Compound, Space group, System, Functional, Remark, Result, experiment
zinc difluoride, -, "(001) slab, ~8 Å thick, outermost Zn replaced by Hg", GGA-PBEsol, -, VBM depth below vacuum 6.69 eV, -
vacancy-ordered double perovskite Cs2SnCl6, Fm-3m, "(110) surface, 7.3 Å film", GGA-PBEsol, -, electron affinity (EA) 4.27 eV, -
calcite-type GaBO3, R-3c, "Zn substituting for B, 1 in 8", r2SCAN+rVV10, -, net spin magnetization integrated over the cell 1 Bohr magnetons; largest local spin magnetic moment μ_spin 0.190 Bohr magnetons, -
ordered ScIn0.5Ga0.5O3, R3, -, GGA-PBEsol, -, effective mass of electrons 0.38 m₀, -
cubic boron phosphide(110), -, 11.2 Å thick, PBE+D3(BJ), -, calculated E_gap 0.29 eV, bulk BP (F-43m): band gap = 2.1 eV (indirect)
ordered SnS0.5Te1.5, P2/m, -, PBE+D3(BJ), -, mean bond length at the Te site for 3-fold coordination 2.984 Å, -
ScNbC2, R-3m, "(11-20) surface, 6.3 Å film", GGA-PBEsol, doubtful, average DOS within approximately ±0.2 eV of the Fermi level 0.191 states/eV per atom, -
C54 TiSi2, Fddd, "Mn substituting for Ti, under -3% of biaxial strain in the (010) plane, 1 in 12", GGA-PBE, -, length of lattice vector a 4.663 Å; lattice parameter b 8.302 Å; c-axis lattice parameter 8.262 Å; average bond length at the dopant site (10 nearest neighbors) 2.594 Å; relative change in mean atomic volume -0.598 %, -
ordered In0.5Ga0.5O, -, atomically thin sheet, PBEsol+D3(BJ), doubtful, electron affinity (EA) 6.63 eV, -
C1 Ge1 Si1 Sn1, R3m, "neutral tin on the germanium site (SnGe), -2% biaxial epitaxial strain on (0001) (ordered-phase indexing), 28-atom simulation cell, elemental phases as reference", PET-MAD-S 1.6 (machine-learned potential), -, defect formation energy 1.14 eV, -
Pt1 S1 Te1(11-20), P3m1, 3.8 Å thick, LDA, -, electron affinity (EA) 4.10 eV, -
monoclinic zinc tungstate(001), -, 10.0 Å thick, HSE, -, VBM depth below vacuum 8.91 eV, -
ZrTiInC, P-6m2, -, PET-OMat-S (machine-learned potential), -, modulus of rigidity (Hill average) 75.85 GPa; VRH Young's modulus 185.7 GPa; elastic constant C11 228.0 GPa; elastic constant C12 64.67 GPa; elastic constant C13 50.77 GPa; elastic constant C33 221.2 GPa, -
ordered Sn0.25Ge0.25Si0.5O2, Imm2, -, TPSS, -, calculated E_gap 2.92 eV, -
Nb1 O5 Ta1, Pmm2, "titanium replacing niobium (TiNb) (site 1 of 2), 1 of 4 replaced", GGA-PBE, -, length of lattice vector a 3.848 Å; lattice parameter b 7.491 Å; c-axis lattice parameter 6.220 Å; average bond length at the dopant site (5 nearest neighbors) 1.982 Å; relative change in mean atomic volume 0.197 %, -
ordered AlP0.5As0.5(11-20), R3m, 11.8 Å thick, rev-vdW-DF2, -, electron affinity (EA) 4.57 eV, -
beta-silver(I) telluride(001), P21/c, 15.2 Å thick, PBE+D4, doubtful: it includes the strain energy of another functional's geometry, specific surface energy 0.77 J/m2, -
Co1 Ge1 Ru1 Si1, P21, -, GGA-PBEsol, -, V/N 12.6 Å3/atom, -
Ga3SbS4, I4/mmm, -, SevenNet-0 (machine-learned potential), -, formation enthalpy -0.19 eV atom⁻¹, -
iron sulfarsenide(010), P21/c, 11.2 Å thick, PET-OMat-S (machine-learned potential), -, specific surface energy 1.04 J/m2, -
Ag1 Cu1(11-20), P3m1, 8.2 Å thick, r²SCAN, doubtful: it includes the strain energy of another functional's geometry, specific surface energy 1.11 J/m2, -
ordered Ga0.5Al0.5As0.5Sb0.5, P3m1, -, PBEsol+D3(BJ), -, calculated energy gap between occupied and unoccupied states 0.129 eV, -
WMoSe3Te, Pmn21, -, optB88-vdW, doubtful, effective mass of electrons 0.48 m₀, -
ordered PbSe0.25S0.75, Pm-3m, -, PET-MAD-S 1.6 (machine-learned potential), -, formation enthalpy -0.69 eV atom⁻¹, -